Computed values

| Crystal | System | Theory | Remark | Result |
|---|---|---|---|---|
| wurtzite CoO(0001) with 5.7 bridging OH per nm² (a model of cobalt's native oxide), carrying the product of Mo(CO)6 → Mo(CO)5* + CO | reaction Mo(CO)5* + H2 → Mo(CO)5(H2) (which leaves the surface), A = 1.40 nm² per cell | optB88-vdW//r²SCAN+rVV10 | not checked against measurements; this method nearly closes the oxide's gap | activation barrier relative to the adsorbed state 0.77 eV; transition-state energy referenced to the reactants at infinite separation 0.66 eV; adsorbed-product state energy with respect to the isolated reactants 0.31 eV; overall reaction energy, separated reactants to separated products 0.87 eV; desorption energy of the gaseous by-product 0.56 eV |
| a-InGaZnO4 (6.9 OH/nm²) | reaction O-H* + Ru(PhEt)(Et-chd) → O-Ru(Et-chd)(PhEt·H)* (Ru(PhEt)(Et-chd) = (1-ethyl-1,4-cyclohexadiene)(ethylbenzene)ruthenium), A = 1.16 nm² per cell | HSE06-D3(BJ)//r²SCAN+rVV10 | r2SCAN+rVV10 missed its lab check on barriers; a higher saddle may lie on the way; a lower path may exist; an unconfirmed saddle; crowded by its periodic images; one patch of a glass that a learned potential made; the slab has a lower form | activation barrier relative to the adsorbed state 1.62 eV; transition-state energy referenced to the reactants at infinite separation 0.28 eV |
| methylated amorphous SiO2 (a model of SiOCH), with 2.8 Si-CH3 and 1.4 OH per nm², carrying the product of O-H* + MoCp2H2 → O-MoH2(C5H5)* + CpH | reaction MoH2(C5H5)* + H2 → MoH3* + CpH, 1.45 nm² cell | ωB97M-V//r²SCAN+rVV10 | not checked against measurements; a higher saddle may lie on the way; an unconfirmed saddle; one patch of a glass that a learned potential made; the slab may have a lower form | activation barrier relative to the adsorbed state 1.03 eV; transition-state energy referenced to the reactants at infinite separation 0.79 eV |
| Cu (110), bare | reaction Ru(EtCp)2 → C14H17Ru* + H* (by C-H scission; Ru(EtCp)2 = bis(ethylcyclopentadienyl)ruthenium), A = 1.08 nm² per cell | optB88-vdW//r²SCAN+rVV10 | r2SCAN+rVV10 missed its lab check on barriers; crowded by its periodic images | activation barrier relative to the adsorbed state 1.00 eV |
| clean TiN(100) | reaction Mo(cht)(CO)3 → C10H7MoO3* + H* (by C-H scission, on the surface's metal atoms; Mo(cht)(CO)3 = tricarbonyl(cycloheptatriene)molybdenum) at a full inhibitor layer of pyridine (bound by pyridine → C5H4N* + ½ H2; 4.5 per nm²), less one molecule per cell,, A = 1.78 nm² per cell | rev-vdW-DF2//r²SCAN+rVV10 | not checked against measurements; its electronic state is in doubt | activation barrier relative to the adsorbed state 2.54 eV |
| β-Si3N4(0001) with 6.0 OH and 6.0 NH per nm², carrying the product of O-H* + Ru(EtCp)(NC4H4) → O-Ru(EtCp)* + pyrrole | reaction Ru(EtCp)* + H2 → RuH* + EtCpH, A = 1.50 nm² per cell | optB88-vdW//r²SCAN+rVV10 | not checked against measurements; a spin crossing wasn't calculated; the saddle may be that of another motion; the slab has a lower form | activation barrier relative to the adsorbed state 4.08 eV; transition-state energy referenced to the reactants at infinite separation 3.56 eV |
| (2×1)-reconstructed Si0.5Ge0.5(100) with each dimer atom capped by one H | reaction PH2(tBu) → PH2* + tBu* (opening one of the surface's Si-Ge bonds; PH2(tBu) = (tert-butyl)phosphine), A = 1.22 nm² per cell | HSE06-D3(BJ)//r²SCAN+rVV10 | r2SCAN+rVV10 missed its lab check on barriers; a lower path may exist; one random arrangement of the alloy | activation barrier relative to the adsorbed state 2.12 eV; transition-state energy referenced to the reactants at infinite separation 1.63 eV |
| bare amorphous HfO2 | reaction Ru(dmbd)(CO)3 → RuC9H10O3* (in which its C bonds to the surface's O; Ru(dmbd)(CO)3 = tricarbonyl(2,3-dimethylbutadiene)ruthenium), 1.19 nm² cell | HSE06-D3(BJ)//r²SCAN+rVV10 | r2SCAN+rVV10 missed its lab check on barriers; one patch of a glass that a learned potential made | activation barrier relative to the adsorbed state 0.71 eV; transition-state energy referenced to the reactants at infinite separation -0.65 eV |
| Ru (0001), bare | reaction RuCp2 → C10H9Ru* + H* (by C-H scission; RuCp2 = bis(cyclopentadienyl)ruthenium) at a full inhibitor layer of ethanol (bound by EtOH → C2H5O* + ½ H2; 5.7 per nm²), A = 1.57 nm² per cell | r²SCAN+rVV10 | not checked against measurements; an unconfirmed saddle; the inhibitors move aside, over an unknown barrier | activation barrier relative to the adsorbed state 1.05 eV |
| W (110), bare | reaction C2F3O* + H2 → C2HF3O + H* at a full inhibitor layer of CF3COOH (bound by CF3COOH → C2OF3* + O* + ½ H2; 3.4 per nm²), A = 1.48 nm² per cell | r²SCAN+rVV10 | this method missed its lab check on layers' densities and losses | activation barrier relative to the adsorbed state 0.03 eV; transition-state energy referenced to the reactants at infinite separation -0.10 eV; largest barrier from a minimum on the path itself 1.13 eV; adsorbed-product state energy with respect to the isolated reactants -0.53 eV; overall reaction energy, separated reactants to separated products 1.81 eV; desorption energy of the gaseous by-product 2.34 eV |
| hydroxylated hexagonal La2O3(0001), with 10.0 OH per nm² | reaction Ru(tmm)(CO)3 → RuC7H6O3* (in which the surface's O-H bond parts; Ru(tmm)(CO)3 = tricarbonyl(trimethylenemethane)ruthenium), 1.20 nm² cell | ωB97M-V//r²SCAN+rVV10 | r2SCAN+rVV10 missed its lab check on barriers; includes a rearrangement of the surface; the slab has a lower form; the surface has many forms, and lower ones may exist | activation barrier relative to the adsorbed state 0.75 eV |
| amorphous Al2O3 with 7.2 OH per nm² | reaction O-H* + AsH3 → O-AsH2* + H2 (with that O pulled off the surface in the product's settled form, so that the unit has no bond to the surface), 1.11 nm² cell | optB88-vdW//r²SCAN+rVV10 | r2SCAN+rVV10 missed its lab check on barriers; a lower path may exist; one patch of a glass that a learned potential made; the slab has a lower form | activation barrier relative to the adsorbed state 1.82 eV; transition-state energy referenced to the reactants at infinite separation 1.39 eV |